TiGeAs [I4mm]; PET-OMat-S (machine-learned potential); lowest optical phonon at the zone centre (negative if imaginary) 115.9 cm⁻¹
AgSb3O6 [P2/m]; DFT-HSE06; lowest optical phonon at the zone centre (negative if imaginary) -205.3 cm⁻¹